Calculated properties

We ran r²SCAN on ReCuBa2O6 (Fm-3m, #225) and found that its calculated band gap is 0.32 eV.